With PBEsol, we obtain for Ba2O3Sr (space group C2/m) (C2 site ordering) an energy relative to the Immm order of -0.543 meV/atom.